W2SSe3 in P3m1
functional: DFT-PBEsol
calculated widest DOS gap near the Fermi level EF: 0.919 eV
calculated energy gap between occupied and unoccupied states: 0.919 eV

CdHgS₂ in No. 186
functional: DFT-HSE06
calculated widest DOS gap near the Fermi level EF: 1.193 eV
calculated energy gap between occupied and unoccupied states: 1.193 eV

HfSn3O8 in Pmmm, N substituting for O (site 3 of 4), 1 in 16
functional: HSE06@PBE
calculated widest DOS gap near the Fermi level EF: 2.739 eV
calculated energy gap between occupied and unoccupied states: 2.739 eV
total spin moment ms of the cell: 1 μB
largest atomic spin magnetic moment: 0.296 μB

Rb₃As₅O₉ in No. 157
functional: DFT-PBEsol
calculated widest DOS gap near the Fermi level EF: 3.011 eV
calculated energy gap between occupied and unoccupied states: 3.011 eV